DFT results

compound	system	method	remark	result
H_i in a-In-Ga-Zn-O (In:Ga:Zn = 3:2:1)	mean over samples, EF = Ec, versus ½H2	HISS	a learned potential made the glass; the activation energy is too high, to judge by measurements	lowest formation energy plus long-range migration barrier (charge +1) 0.52 eV
interstitial H in amorphous In-Zn-O with an In/Zn atomic ratio of 1/3	Δμ = 0 relative to ½H2, EF = CBM, sample 6 with 153 atoms	hybrid DFT (HSE06)	a learned potential made the glass; the activation energy is too high, to judge by measurements	lowest formation energy plus long-range migration barrier (charge +1) 0.07 eV
H_i in a-In-Ga-Zn-O (In:Ga:Zn = 1:4:1)	Δμ = 0 relative to ½H2, EF = CBM, sample 3 with 174 atoms	DD-PBE0	a learned potential made the glass; the activation energy is too high, to judge by measurements	lowest formation energy plus long-range migration barrier (charge +1) 1.42 eV
H_i in a-In-Ga-Zn-O (In:Ga:Zn = 2:1:3)	Δμ = 0 relative to ½H2, EF = CBM, sample 7 with 162 atoms	DFT (r2SCAN)	a learned potential made the glass; the activation energy is too high, to judge by measurements	lowest formation energy plus long-range migration barrier (charge +1) 0.06 eV
an O vacancy in amorphous In-Ga-Zn oxide (In:Ga:Zn = 3:1:1)	168-atom sample no. 2, Fermi level at the conduction band minimum, against ½O2	HSE06 (relaxed in HSE06)	a learned potential made the glass; not checked against measurements	lowest formation energy plus long-range migration barrier (charge +2) 2.69 eV
H_i in a-In-Ga-Sn-O (In:Ga:Sn = 4:1:1)	Δμ = 0 relative to ½H2, EF = CBM, sample 1 with 155 atoms	hybrid DFT (HSE06)	a learned potential made the glass; the activation energy is too high, to judge by measurements	lowest formation energy plus long-range migration barrier (charge +1) -0.05 eV
oxygen vacancy (V_O) in amorphous indium gallium oxide with In:Ga = 1:1	Δμ = 0 relative to ½O2, EF = CBM, sample 3 with 180 atoms	DD-PBE0	a learned potential made the glass; not checked against measurements; the highest saddle's energy is only estimated; corrected for the glass's own relaxation	lowest formation energy plus long-range migration barrier (charge +2) 4.29 eV
interstitial H in amorphous In-Ga-O with an In/Ga atomic ratio of 3/1	Δμ = 0 relative to ½H2, EF = CBM, sample 5 with 180 atoms	DD-PBE0	a learned potential made the glass; the activation energy is too high, to judge by measurements	lowest formation energy plus long-range migration barrier (charge +1) 0.45 eV
V_O defect in amorphous In-Ga-Zn oxide, In/Ga/Zn = 1/3/2	Δμ = 0 relative to ½O2, EF = CBM, sample 5 with 168 atoms	HISS	a learned potential made the glass; not checked against measurements	lowest formation energy plus long-range migration barrier (charge +2) 5.46 eV
H interstitial defect in a low-density amorphous InGaZnO4 network (4.75 g cm⁻³)	Δμ = 0 relative to ½H2, EF = CBM, sample 6 with 168 atoms	DFT (r2SCAN)	a learned potential made the glass; the activation energy is too high, to judge by measurements	lowest formation energy plus long-range migration barrier (charge +1) 0.33 eV
H_i in a-In-Ga-Zn-O (In:Ga:Zn = 1:1:2)	Δμ = 0 relative to ½H2, EF = CBM, sample 1 with 162 atoms	DD-PBE0	a learned potential made the glass; the activation energy is too high, to judge by measurements	lowest formation energy plus long-range migration barrier (charge +1) 0.73 eV
interstitial H in amorphous In2O3	180-atom sample no. 3, Fermi level at the conduction band minimum, against ½H2	HSE06 (relaxed in HSE06)	a learned potential made the glass; the activation energy is too high, to judge by measurements	lowest formation energy plus long-range migration barrier (charge +1) -0.30 eV